DFT-r2SCAN gives Sc8CS4 [#166] an interband contribution to ε_2 at 0.5 eV of 44, an interband contribution to ε_2 at 0.75 eV of 36, an interband contribution to ε_2 at 1 eV of 28, an interband contribution to ε_2 at 1.25 eV of 21, an interband contribution to ε_2 at 1.5 eV of 19 and an interband contribution to ε_2 at 2 eV of 12.

DFT-r2SCAN gives Zr5Sn3Te [#193] a ⟨q_Bader⟩(Zr) of 1.14 e, a ⟨q_Bader⟩(Sn) of -1.54 e and a ⟨q_Bader⟩(Te) of -1.09 e.